When thermal ALD of Rh on Rh(111) from [RhCl(CO)2]2, then N2O (doses: 10 Pa for 2 s then 100 Pa for 10 s, with 5 s purges) is calculated with a mean-field microkinetic model on rev-vdW-DF2 (worse than guessing on published processes) (remark: this model missed its lab check; the model has no sink for the precursor's carbon, so any that stays limits growth; by-products leave only because the model's crowding weakens their binding; unlimited, CVD-like growth from an endless supply of gas), the net growth per cycle (GPC) of Rh at 300 °C is 4.3 atoms/nm² and the net growth per cycle (GPC) of Rh at 400 °C is 230 atoms/nm².